{"formula": "RhNiZnGa", "sg": "F-43m", "case": "+3.6% biaxial strain in the (110) plane, other dimensions held", "xc": "MACE-MPA-0 (machine-learned potential)", "E_strain [meV per atom]": 35.50, "average in-plane stress (σxx + σyy)/2 (tensile > 0) [GPa]": 10.83}
{"formula": "In5GaN2As4", "sg": "Cm", "case": "(010)-plane biaxial strain: -1%", "xc": "r²SCAN", "E_strain [meV per atom]": 1.733, "average in-plane stress (σxx + σyy)/2 (tensile > 0) [GPa]": -1.208}
{"formula": "Ni3In", "sg": "Pm-3m", "case": "[001], [110] shear strain component = +3%", "xc": "PET-OMat-S (machine-learned potential)", "E_strain [meV per atom]": 3.386, "τ_shear [GPa]": 2.748}
{"formula": "Bi4SSeTe4", "sg": "R3m", "case": "-2% strain applied along the [11-20] axis", "xc": "rev-vdW-DF2", "E_strain [meV per atom]": 2.184, "uniaxial normal stress (compression negative) [GPa]": -1.095}
{"formula": "AlGaO3", "sg": "C2/c", "case": "(001)-plane biaxial strain: +0.8%", "xc": "PET-OMAD-S (machine-learned potential)", "E_strain [meV per atom]": 1.273, "average in-plane stress (σxx + σyy)/2 (tensile > 0) [GPa]": 2.542}
{"formula": "Li2RhGa", "sg": "F-43m", "case": "(001)-plane biaxial strain: +2.4%", "xc": "PBEsol", "remark": "doubtful", "E_strain [meV per atom]": 4.991}
{"formula": "HfTiZr4Si4", "sg": "P4/m", "case": "ε_biax = +2% in the (001) plane, all other strains zero", "xc": "PET-OMat-S (machine-learned potential)", "E_strain [meV per atom]": 13.72, "average in-plane stress (σxx + σyy)/2 (tensile > 0) [GPa]": 5.706}
{"formula": "C14 TaCo2", "sg": "P63/mmc", "case": "ε_biax = +3.6% in the (10-10) plane, all other strains zero", "xc": "PET-OMat-S (machine-learned potential)", "E_strain [meV per atom]": 46.56, "average in-plane stress (σxx + σyy)/2 (tensile > 0) [GPa]": 15.21}
{"formula": "C4Cl3CoO4Si", "sg": "R3", "case": "-0.75% strain applied along the [11-20] axis", "xc": "rVV10", "E_strain [meV per atom]": 0.018, "uniaxial normal stress (compression negative) [GPa]": -0.040}
{"formula": "Fe14CoCd", "sg": "Cmmm", "case": "(001)-plane biaxial strain: +1.2%", "xc": "PET-OMat-S (machine-learned potential)", "E_strain [meV per atom]": 2.954, "average in-plane stress (σxx + σyy)/2 (tensile > 0) [GPa]": 3.193}
{"formula": "Ba2LaTaO6", "sg": "P21/c", "case": "(010)-plane biaxial strain: -1.2%", "xc": "PET-MAD-S 1.6 (machine-learned potential)", "E_strain [meV per atom]": 3.009, "average in-plane stress (σxx + σyy)/2 (tensile > 0) [GPa]": -2.553}
{"formula": "Al4CO4", "sg": "Cmc21", "case": "+1% uniaxial strain along [001]", "xc": "r2SCAN+D4", "E_strain [meV per atom]": 0.519, "uniaxial normal stress (compression negative) [GPa]": 1.666}
{"formula": "Sc5AgS8", "sg": "F-43m", "case": "(111)-plane biaxial strain: +1%", "xc": "SevenNet-l3i5 (machine-learned potential)", "E_strain [meV per atom]": 1.423, "average in-plane stress (σxx + σyy)/2 (tensile > 0) [GPa]": 1.017}
{"formula": "Be3Zn3S4Te2", "sg": "P3m1", "case": "(0001)-plane biaxial strain: -1.5%", "xc": "PBEsol", "E_strain [meV per atom]": 4.684, "average in-plane stress (σxx + σyy)/2 (tensile > 0) [GPa]": -2.528}
{"formula": "La2CuN3", "sg": "Immm", "case": "(100)-plane biaxial strain: +1.2%", "xc": "MACE-MPA-0 (machine-learned potential)", "E_strain [meV per atom]": 3.741, "average in-plane stress (σxx + σyy)/2 (tensile > 0) [GPa]": 3.261}
{"formula": "MnCoPd2Ni2", "sg": "P2/m", "case": "+1.5% strain along the [010] axis, no transverse cell relaxation", "xc": "HSE06", "remark": "doubtful", "E_strain [meV per atom]": 2.063, "uniaxial normal stress (compression negative) [GPa]": 3.110}
{"formula": "Sn8S4SeTe3", "sg": "C2/m", "case": "-1% strain applied along the [001] axis", "xc": "GAM", "E_strain [meV per atom]": 0.312, "uniaxial normal stress (compression negative) [GPa]": -0.347}
{"formula": "ordered Hf2.5Zr0.5Se4", "sg": "P1", "case": "-1% strain applied along the [001] axis", "xc": "PET-MAD-S 1.6 (machine-learned potential)", "E_strain [meV per atom]": 0.881, "uniaxial normal stress (compression negative) [GPa]": -1.317}
{"formula": "PbMgSe2", "sg": "Pmmn", "case": "+4.5% shear strain between [010] and [100]", "xc": "r2SCAN+rVV10", "E_strain [meV per atom]": 7.646, "τ_shear [GPa]": 1.891}
{"formula": "Zr3InN", "sg": "Pm-3m", "case": "-2% strain applied along the [001] axis", "xc": "BEEF-vdW", "remark": "doubtful", "E_strain [meV per atom]": -1.675}
{"formula": "Ba3Ga4Ge2", "sg": "C2/m", "case": "(001)-plane biaxial strain: +1.5%", "xc": "MACE-MPA-0 (machine-learned potential)", "E_strain [meV per atom]": 3.071, "average in-plane stress (σxx + σyy)/2 (tensile > 0) [GPa]": 1.117}
{"formula": "Fe6Pt5Ni", "sg": "Immm", "case": "(100)-plane biaxial strain: -1%", "xc": "EAM (force field)", "E_strain [meV per atom]": 1.062, "average in-plane stress (σxx + σyy)/2 (tensile > 0) [GPa]": -1.419}
{"formula": "HfTi2Cr2N5", "sg": "R3m", "case": "ε_biax = -3.6% in the (10-10) plane, all other strains zero", "xc": "r²SCAN", "remark": "doubtful", "E_strain [meV per atom]": 55.95}
{"formula": "Pt2Al3", "sg": "P-3m1", "case": "+0.75% shear strain between [0001] and [1-100]", "xc": "CHGNet 0.3.0 (machine-learned potential)", "E_strain [meV per atom]": 0.060, "τ_shear [GPa]": 0.177}